Calculated properties

## orthorhombic CrTaO₄ in No. 65, neutral Cr monovacancy (VCr), in-plane biaxial strain of -3%, (001)-oriented ({001} in the tetragonal setting), supercell size 24 atoms
DFT-PBE results
mean outward NN displacement Δr around the defect: 0.194 Å
greatest distance moved by any host atom: 0.332 Å